CaTiZnGa [F-43m] by HSE -> average DOS within approximately ±0.2 eV of the Fermi level 0.508 states/eV per atom, spin polarization near the Fermi level 32.86 %, largest single-site spin moment (m_max) 1.425 μB